DFT results

transition-state theory on PBE0-D3(BJ) gives the gas-phase reaction BiH2(iBu) → BiH3 + Me2C=CH2 (remark: not checked against measurements; a lower saddle may have been missed) a log10 k∞ (s⁻¹) at 200 °C of -9.5, a log10 k∞ (s⁻¹) at 300 °C of -5.4 and a log10 k∞ (s⁻¹) at 400 °C of -2.6.
GGA-PBEsol gives the band of the rock of AsH2 bonded to Si (mixed with the bend of SiH bonded to three Si; one mode per cell) at the reacting site after the step AsH3(g) → AsH2* + H* (at two bonded surface atoms (bare Si and bare Si)) on H/Si(110) (H-capped everywhere but the reacting site) (1.3 nm² surface cell) (remark: not checked against measurements; the product may have lower forms; rough, from few k-points) an IR intensity per cell summed over both in-plane directions of 11 km/mol.
r2SCAN meta-GGA predicts that a Ga atom (bonded to 4 O; 3.94 Å from the defect) at an O vacancy holding two H (charge +2; as one H on metal and a hydroxyl; the missing O was bonded to 3 In and 1 Ga; nearest metals In at 2.2 Å, In at 2.2 Å, In at 2.3 Å, Ga at 2.4 Å and In at 3.1 Å) in amorphous In-Ga-Zn oxide (In:Ga:Zn = 4:1:1) (remark: not checked against measurements; a learned potential made the glass; without the cell's charged background, about 0.2 eV higher per unit of positive charge; with the core hole its sign may differ) has an initial-state contribution to the Ga 1s binding energy shift from the average over Ga atoms in the defect-free film of -0.11 eV and an initial-state contribution to the Ga 1s binding energy shift, referenced to the same atom with no defect present of 0.06 eV.
ωB97M-V/SMD//B3LYP-D4 predicts that Si–C bond cleavage in Si(CH<sub>2</sub>SiH<sub>3</sub>)<sub>2</sub>F-CH<sub>2</sub>SiH<sub>3</sub> (SiC or SiCO cluster model) via acid hydrolysis with H<sub>3</sub>O⁺ in water (3 additional explicit water molecules, 1 M etchant, direct pathway without adduct formation) (remark: this method missed its lab check; probably too high, as the hydronium must stay beside the bond) has a gas-phase electronic contribution to the activation free energy at 25 °C of 76.8 kJ mol⁻¹, a solvation contribution to the Gibbs free energy of activation (implicit solvent, 25 °C) of 36.3 kJ mol⁻¹, a zero-point correction to the Gibbs free energy barrier at 25 °C of 0.7 kJ mol⁻¹, a thermal enthalpy part of the Gibbs energy barrier at 25 °C of -1.8 kJ mol⁻¹ and a ΔG‡ − ΔH‡ at 25 °C (entropic term, −TΔS‡) of 58.9 kJ mol⁻¹.
r2SCAN+rVV10 gives antipolar orthorhombic ZrO<sub>2</sub> (space group Pbca) in which aluminum substitutes for 12.5% of the cations and fluorine for 6.25% of the anions (fully relaxed, single Zr<sub>28</sub>Al<sub>4</sub>O<sub>60</sub>F<sub>4</sub> SQS) (remark: not checked against measurements; the polar phase is strongly distorted; a more distorted form of the stress-free polar phase is lower) a ΔE relative to the polar Pca2_1 phase of 11.3 meV per formula unit.
RPBE//r2SCAN+rVV10 gives the reaction WCl4* → WCl3* + Cl* (further dissociation; following WCl5 → WCl4* + Cl*; the grafted W is bonded to four Mo of the surface) on clean Mo(110) (1.12 nm² supercell) (remark: not checked against measurements; other bonds change too) a reverse reaction barrier of 0.63 eV.
LAK on r2SCAN geometries gives an O atom (bonded to 1 In, 1 Ga and 1 Zn; 3.55 Å from the defect) at an O vacancy holding two H (charge +2; as one H on metal and a hydroxyl; the missing O was bonded to 1 In, 1 Ga and 2 Zn; nearest metals Ga at 1.8 Å, Zn at 2.1 Å, In at 2.5 Å, Zn at 2.9 Å and Zn at 3.5 Å) in a-In–Ga–Zn–O with cation ratio In:Ga:Zn = 4:2:3 (remark: such values missed their lab check; a learned potential made the glass; the sign means little, as η is near 1) a ¹⁷O quadrupolar coupling constant C_Q of -2.76 MHz.
HSE06 hybrid DFT predicts that a vacancy of As in zinc-blende GaAs (space group F-43m) (net spin 1 μB at charge 0 and 0 μB at charge -1) (remark: one charge is never the lowest (negative U); one vibration describes it poorly; such values missed their lab check) has a Huang–Rhys S of the final charge state 0 after a vertical transition at the geometry of charge state -1 of 47, an effective phonon energy ħΩ in charge state 0, along the 0/-1 configuration coordinate of 9 meV, a Huang–Rhys S of the final charge state -1 after a vertical transition at the geometry of charge state 0 of 49, an effective phonon energy ħΩ in charge state -1, along the 0/-1 configuration coordinate of 14 meV and an emission bandwidth at 0 K for hole capture by a center of charge -1 of 0.09 eV.
harmonic transition-state theory on RPBE//rev-vdW-DF2 gives the reaction Ru(C6H6)(chd)* → Ru(C6H6)* + chd* on Ru(0001) precovered with 7.5 NH per nm² (1.59 nm² cell, chd: 1,3-cyclohexadiene) (remark: DFT didn't follow the whole path; may be too fast, as any rise to the separated fragments isn't counted) a log10 of the reactive sticking probability at 300 °C, assuming no blocking by the layer of -31.7.
HSE06 on r2SCAN geometries gives an O atom (bonded to 1 In, 1 Ga and 2 Zn; 3.48 Å from the defect) at an O vacancy holding one H (charge +1; as H on metal; the missing O was bonded to 1 In and 3 Zn; nearest metals Zn at 1.9 Å, Zn at 2.0 Å, In at 2.0 Å, Zn at 2.8 Å and Zn at 3.3 Å) in amorphous form of InGaZnO<sub>4</sub> (remark: such values missed their lab check; a learned potential made the glass; includes a lasting rearrangement of the glass) a ¹⁷O quadrupolar coupling constant C_Q of -3.12 MHz.
DD-r2SCAN gives Ti on La's site in hexagonal La2O3 (space group P-3m1) (in its lowest form at each charge) (remark: not checked against measurements) an Ω<sub>rel</sub> at q = 0 of -4.2 Å3.
scalar-relativistic PBE0 gives an isolated Te⁰–Os⁰ atom pair (collision: head-on, energy: CM frame, electronic state: lowest found) (remark: not checked against measurements) a classical turning point at 300 eV of 1.009 Å, a classical turning point at 1000 eV of 0.756 Å and a classical turning point at 3000 eV of 0.557 Å.
r2SCAN+rVV10 gives a free-standing rutile (P42/mnm) TiO<sub>2</sub>(100) slab with 6 cation layers (2×2 supercell, 3 HCl adsorbed on each surface per 54 Å² cell) (remark: not checked against measurements; sensitive to the arrangement of H) an avg. bond length (cation layer no. 1 from the higher-vacuum-level surface) of 1.987 Å, an avg. bond length (cation layer no. 2 from the higher-vacuum-level surface) of 1.944 Å, an avg. bond length (cation layer no. 3 from the higher-vacuum-level surface) of 1.950 Å, an avg. bond length (cation layer no. 4 from the higher-vacuum-level surface) of 1.950 Å, an avg. bond length (cation layer no. 5 from the higher-vacuum-level surface) of 1.944 Å and an avg. bond length (cation layer no. 6 from the higher-vacuum-level surface) of 1.988 Å.
RPBE//rev-vdW-DF2 gives the reaction Al(Me-amd)(CH3)* → Al(CH3)* + Me-amd* on Ni(111) (Me-amd: N,N'-dimethylacetamidinate) (remark: this method puts whole depositions too far uphill) a reaction energy E<sub>rxn</sub>, non-interacting separate adsorbates of -0.10 eV.
ωB97M-V//r2SCAN+rVV10 predicts that the reaction Hf* + PEt3(g) → Hf(PEt3)* at a top Hf atom (originally bonded to 4 O and 3 Cl) on chlorinated monoclinic HfO<sub>2</sub>(-111) surface at a Cl coverage of 9.2 nm⁻² (1.31 nm² supercell) (remark: not checked against measurements; a state may be metastable; includes the strain of a crowded layer; may include a rearrangement of the surface) has a reaction energy of the ligand uptake step of -1.50 eV.
HSE06 (partly with r2SCAN force constants) + T-matrix and Boltzmann transport gives interstitial Zn in bixbyite In2O3 (space group Ia-3) (charge +2, no free-carrier scattering) (remark: the same calculation in r2SCAN missed its lab check on dopants that give free carriers; the defect's scattering is probably a little low) a κ<sub>ph</sub> (T = 300 K, n<sub>def</sub> = 1 × 10¹⁷ cm⁻³) of 12.7 W/(m K), a lattice component of the thermal conductivity at room temperature with 1 × 10¹⁸ defects per cm³ of 12.7 W/(m K), a κ<sub>ph</sub> (T = 300 K, n<sub>def</sub> = 1 × 10¹⁹ cm⁻³) of 12.0 W/(m K) and a phononic thermal conductivity at room temperature with 1 × 10²⁰ defects per cubic centimeter of 8.85 W/(m K).